First-principles data

At the r2SCAN50 level, Ge<sub>6</sub>S<sub>5</sub>Se (No. 12) shows a calculated E<sub>gap</sub> of 1.68 eV.